Simulation summary

When the (001) surface of LaRhIn2 (Cmcm, no. 63) (15.8 Å film) is calculated with PBEsol, the γ_surf is 1.2 J/m².